First-principles data

1. ZrHfN$_2$ (110) surface in P4/mmm, 4.5 Å thick: LDA (remark: doubtful: it includes the strain energy of another functional's geometry) surface energy 2.00 J m-2
2. PbSrBa$_2$O in P4/mmm: PBE volumetric mass density 6.114 g/cc, lattice parameter c 5.294 Å, mean bond length at the Sr site for 2-fold coordination 2.647 Å
3. Ga$_2$AsN (010) surface in Cm, 10.7 Å thick: HSE06@PBE E$_{vac}$ − E$_{CBM}$ 3.65 eV
4. Pb$_3$S$_2$Se in P-3m1, As$_\text{Se}$, 1 in every 4 substituted: LDA (remark: doubtful) energy of substitution 1.43 eV
5. Hg$_2$Mg$_2$SeS$_3$ in Fmm2: PBEsol directionally averaged hole effective mass (harmonic mean) 0.295 mₑ, shear modulus (VRH average) 16.04 GPa, modulus of elasticity (Hill average) 43.92 GPa, maximum zone-centre phonon frequency ω$_{max}$ of the modelled cell 343.9 1/cm, energy of mixing ΔE$_{mix}$ (reference states: MgHgS$_2$ and MgHgSe$_2$, both in space group P-4m2) 2.905 meV/atom, ν (Hill average) 0.369
6. B$_3$N$_2$P in Cm: MACE-MPA-0 (machine-learned potential) (remark: doubtful; without LO-TO splitting) highest Γ-point phonon frequency 966 1/cm
7. GaAlNAs in P3m1, neutral Al-on-Ga antisite, 36-atom cell: PBE+D3(BJ) (remark: doubtful) electronic DOS in a window of about ±0.4 eV centered on the Fermi energy 0.120 states/eV per atom
8. Hg$_3$MgO$_4$ in P3m1: MACE-MPA-0 (machine-learned potential) mean atomic volume 16.8 A^3/atom
9. Li$_2$NaRbO$_2$ in Pmn2$_1$: PBEsol static dielectric constant ε$_0$ 8.4
10. cassiterite (tin dioxide), (100) slab, 12.1 Å thick: CHGNet 0.3.0 (machine-learned potential) surface energy 0.94 J m-2
11. barium disulfide (BaS$_2$) in C2/c, As$_\text{S}$, with 6.25% arsenic: PBE maximum spin magnetic moment on a single atom 0.208 μ_B
12. Ni$_2$MgP (100) surface in Pnma, 12.8 Å thick: PBE work function φ 3.53 eV
13. Al2PAs in P3m1: PBE mean atomic volume 22.2 A^3/atom
14. AlSc$_7$N$_8$ in Cmmm, V$_\text{Sc}^{0}$ (site 1 of 3), 32 atoms per supercell: LDA average nearest-neighbor outward relaxation at the defect site 0.100 Å, maximum host-atom displacement Δr$_{max}$ 0.145 Å
15. W$_2$Cd$_5$ZnN$_8$ in P1: PBEsol average electron effective mass 0.73 mₑ
16. AlInPAs (11-20) surface in P3m1, 10.3 Å thick: HSE06@PBE calculated energy band gap 1.87 eV
17. Co$_3$Ge$_2$ in P-6m2: PBEsol electronic DOS in a window of about ±0.2 eV centered on the Fermi energy 0.948 states/eV per atom, spin polarisation in the vicinity of the Fermi level -31.83 %, maximum spin magnetic moment on a single atom 0.797 μ_B
18. nickel monoaluminide (NiAl) in R-3m, (11-20) slab, 5.4 Å thick: PBEsol surface energy 1.89 J m-2
19. cubic barium metaplumbate: PBE (remark: doubtful) electronic DOS in a window of about ±0.4 eV centered on the Fermi energy 0.101 states/eV per atom
20. GaInNAs in R3m: PET-OMat-S (machine-learned potential) lowest Γ-point phonon frequency excluding acoustic modes (imaginary reported as negative) 72.09 1/cm
21. PdPtSi$_2$ in Pmc2$_1$: SevenNet-0 (machine-learned potential) ΔE$_f$ -0.60 eV atom⁻¹
22. zinc metasilicate (ZnSiO$_3$) in Cm, V$_\text{O}^{0}$ (site 1 of 6), 40 atoms per supercell: PBE (remark: doubtful: the cells may differ in a second way, such as a distortion that only some of them made, so their differences needn't come from the stated change) average nearest-neighbor outward relaxation at the defect site -0.118 Å, maximum host-atom displacement Δr$_{max}$ 0.578 Å
23. β-gallium(II) sulfide in P6$_3$/mmc, 2D sheet, 2 ML: LDA ionization energy 6.12 eV [experimental value: GaS (P63/mmc): ionisation energy = 6.5 eV]
24. wurtzite InN in P63mc: HSE06 calculated largest energy gap near the Fermi level 0.563 eV, calculated highest occupied to lowest unoccupied eigenvalue gap 0.563 eV [experimental value: band gap = 0.7 eV (wurtzite, 298 K, approximate)]